{"formula": "GaTi4N3", "sg": "P63/mmc", "xc": "r2SCAN meta-GGA", "remark": "metallic, and in good metals electrons carry most of the heat", "Wiedemann–Franz estimate of κ_e at T = 300 K [W/m·K]": 15, "ratio of bulk modulus to shear modulus": 1.37, "longitudinal sound velocity v_L [km s⁻¹]": 8.71, "transverse wave speed c_T [km s⁻¹]": 5.29, "average sound velocity [km s⁻¹]": 5.85, "Debye temperature (Θ_D) [K]": 779, "minimum lattice thermal conductivity κ_min [W/m·K]": 2.2}
{"formula": "Ni₃Cu", "sg": "R3̄m", "xc": "r2SCAN meta-GGA", "remark": "metallic, and in good metals electrons carry most of the heat", "carrier thermal conductivity LσT at 300 K calculated with PBEsol [W/m·K]": 320, "ratio of bulk modulus to shear modulus": 2.22, "longitudinal sound velocity v_L [km s⁻¹]": 5.93, "transverse wave speed c_T [km s⁻¹]": 3.15, "average sound velocity [km s⁻¹]": 3.52, "Debye temperature (Θ_D) [K]": 475, "minimum lattice thermal conductivity κ_min [W/m·K]": 1.4}
{"formula": "γ-TiCu", "sg": "P4/nmm", "xc": "r2SCAN meta-GGA", "remark": "metallic, and in good metals electrons carry most of the heat", "Wiedemann–Franz estimate of κ_e at T = 300 K [W/m·K]": 39, "ratio of bulk modulus to shear modulus": 2.16, "longitudinal sound velocity v_L [km s⁻¹]": 5.98, "transverse wave speed c_T [km s⁻¹]": 3.20, "average sound velocity [km s⁻¹]": 3.57, "Debye temperature (Θ_D) [K]": 440, "minimum lattice thermal conductivity κ_min [W/m·K]": 1.2, "experimental value": "Cu0.5Ti0.5 (alloy, amorphous): Debye temperature = 326 K (calorimetric, melt-spun ribbon, from low-temperature T^3 term, pulse calorimetry)"}
{"formula": "Ti₃TaAl₂C₂", "sg": "P3m1", "xc": "r2SCAN meta-GGA", "remark": "metallic, and in good metals electrons carry most of the heat", "Wiedemann–Franz estimate of κ_e at T = 300 K [W/m·K]": 36, "ratio of bulk modulus to shear modulus": 1.25, "longitudinal sound velocity v_L [km s⁻¹]": 7.47, "transverse wave speed c_T [km s⁻¹]": 4.65, "average sound velocity [km s⁻¹]": 5.12, "Debye temperature (Θ_D) [K]": 634, "minimum lattice thermal conductivity κ_min [W/m·K]": 1.6}
{"formula": "DyNi₄As₂", "sg": "P4₂/mnm", "xc": "r2SCAN meta-GGA", "remark": "metallic, and in good metals electrons carry most of the heat", "Wiedemann–Franz estimate of κ_e at T = 300 K [W/m·K]": 18, "ratio of bulk modulus to shear modulus": 2.32, "longitudinal sound velocity v_L [km s⁻¹]": 5.22, "transverse wave speed c_T [km s⁻¹]": 2.73, "average sound velocity [km s⁻¹]": 3.05, "Debye temperature (Θ_D) [K]": 379, "minimum lattice thermal conductivity κ_min [W/m·K]": 1.0}
{"formula": "HfZrSnC", "sg": "P6₃mc", "xc": "r2SCAN meta-GGA", "remark": "metallic, and in good metals electrons carry most of the heat", "Wiedemann–Franz estimate of κ_e at T = 300 K [W/m·K]": 43, "ratio of bulk modulus to shear modulus": 1.58, "longitudinal sound velocity v_L [km s⁻¹]": 5.28, "transverse wave speed c_T [km s⁻¹]": 3.09, "average sound velocity [km s⁻¹]": 3.43, "Debye temperature (Θ_D) [K]": 392, "minimum lattice thermal conductivity κ_min [W/m·K]": 0.94}
{"formula": "Pt₅InAs", "sg": "P4/mmm", "xc": "r2SCAN meta-GGA", "remark": "metallic, and in good metals electrons carry most of the heat", "κ_e at 300 K (Wiedemann–Franz, PBEsol+SOC) [W/m·K]": 44, "ratio of bulk modulus to shear modulus": 3.19, "longitudinal sound velocity v_L [km s⁻¹]": 4.21, "transverse wave speed c_T [km s⁻¹]": 1.98, "average sound velocity [km s⁻¹]": 2.23, "Debye temperature (Θ_D) [K]": 261, "minimum lattice thermal conductivity κ_min [W/m·K]": 0.70}
{"formula": "As₃Se₂", "sg": "R3̄m", "xc": "r²SCAN+rVV10", "remark": "metallic, and in good metals electrons carry most of the heat", "electronic thermal conductivity at 300 K from the Wiedemann–Franz law (r2SCAN) [W/m·K]": 11, "ratio of bulk modulus to shear modulus": 2.46, "longitudinal sound velocity v_L [km s⁻¹]": 3.37, "transverse wave speed c_T [km s⁻¹]": 1.73, "average sound velocity [km s⁻¹]": 1.94, "Debye temperature (Θ_D) [K]": 205, "minimum lattice thermal conductivity κ_min [W/m·K]": 0.48}
{"formula": "NiPtSi2", "sg": "P4mm", "xc": "r2SCAN meta-GGA", "remark": "metallic, and in good metals electrons carry most of the heat", "carrier thermal conductivity LσT at 300 K calculated with PBEsol [W/m·K]": 49, "ratio of bulk modulus to shear modulus": 2.34, "longitudinal sound velocity v_L [km s⁻¹]": 5.44, "transverse wave speed c_T [km s⁻¹]": 2.83, "average sound velocity [km s⁻¹]": 3.17, "Debye temperature (Θ_D) [K]": 401, "minimum lattice thermal conductivity κ_min [W/m·K]": 1.1}
{"formula": "Sc₃Si₅", "sg": "Fdd2", "xc": "r2SCAN meta-GGA", "remark": "metallic, and in good metals electrons carry most of the heat", "Wiedemann–Franz estimate of κ_e at T = 300 K [W/m·K]": 20, "ratio of bulk modulus to shear modulus": 1.35, "longitudinal sound velocity v_L [km s⁻¹]": 7.52, "transverse wave speed c_T [km s⁻¹]": 4.59, "average sound velocity [km s⁻¹]": 5.07, "Debye temperature (Θ_D) [K]": 587, "minimum lattice thermal conductivity κ_min [W/m·K]": 1.4}
{"formula": "Cu₄AgSn", "sg": "F4̄3m", "xc": "r2SCAN meta-GGA", "remark": "metallic, and in good metals electrons carry most of the heat", "Wiedemann–Franz estimate of κ_e at T = 300 K [W/m·K]": 61, "ratio of bulk modulus to shear modulus": 3.60, "longitudinal sound velocity v_L [km s⁻¹]": 4.25, "transverse wave speed c_T [km s⁻¹]": 1.91, "average sound velocity [km s⁻¹]": 2.16, "Debye temperature (Θ_D) [K]": 266, "minimum lattice thermal conductivity κ_min [W/m·K]": 0.77}
{"formula": "ScNi4In", "sg": "F-43m", "xc": "r2SCAN meta-GGA", "remark": "metallic, and in good metals electrons carry most of the heat", "Wiedemann–Franz estimate of κ_e at T = 300 K [W/m·K]": 31, "ratio of bulk modulus to shear modulus": 2.32, "longitudinal sound velocity v_L [km s⁻¹]": 5.61, "transverse wave speed c_T [km s⁻¹]": 2.93, "average sound velocity [km s⁻¹]": 3.28, "Debye temperature (Θ_D) [K]": 412, "minimum lattice thermal conductivity κ_min [W/m·K]": 1.1}
{"formula": "CaPdPtGa₂", "sg": "I4̄m2", "xc": "r2SCAN meta-GGA", "remark": "metallic, and in good metals electrons carry most of the heat", "Wiedemann–Franz estimate of κ_e at T = 300 K [W/m·K]": 33, "ratio of bulk modulus to shear modulus": 3.43, "longitudinal sound velocity v_L [km s⁻¹]": 3.86, "transverse wave speed c_T [km s⁻¹]": 1.77, "average sound velocity [km s⁻¹]": 1.99, "Debye temperature (Θ_D) [K]": 224, "minimum lattice thermal conductivity κ_min [W/m·K]": 0.59}
{"formula": "SrMgPdAg", "sg": "R3m", "xc": "r2SCAN meta-GGA", "remark": "metallic, and in good metals electrons carry most of the heat", "Wiedemann–Franz estimate of κ_e at T = 300 K [W/m·K]": 85, "ratio of bulk modulus to shear modulus": 1.91, "longitudinal sound velocity v_L [km s⁻¹]": 3.65, "transverse wave speed c_T [km s⁻¹]": 2.03, "average sound velocity [km s⁻¹]": 2.26, "Debye temperature (Θ_D) [K]": 231, "minimum lattice thermal conductivity κ_min [W/m·K]": 0.51}
{"formula": "LaRu₂GeAs", "sg": "I4mm", "xc": "r2SCAN meta-GGA", "remark": "metallic, and in good metals electrons carry most of the heat", "Wiedemann–Franz estimate of κ_e at T = 300 K [W/m·K]": 27, "ratio of bulk modulus to shear modulus": 1.69, "longitudinal sound velocity v_L [km s⁻¹]": 5.12, "transverse wave speed c_T [km s⁻¹]": 2.95, "average sound velocity [km s⁻¹]": 3.27, "Debye temperature (Θ_D) [K]": 367, "minimum lattice thermal conductivity κ_min [W/m·K]": 0.87}
{"formula": "Zr₅N₆", "sg": "C2/m", "xc": "r2SCAN meta-GGA", "remark": "metallic, and in good metals electrons carry most of the heat", "carrier thermal conductivity LσT at 300 K calculated with PBEsol [W/m·K]": 22, "ratio of bulk modulus to shear modulus": 1.50, "longitudinal sound velocity v_L [km s⁻¹]": 8.10, "transverse wave speed c_T [km s⁻¹]": 4.81, "average sound velocity [km s⁻¹]": 5.33, "Debye temperature (Θ_D) [K]": 677, "minimum lattice thermal conductivity κ_min [W/m·K]": 1.8}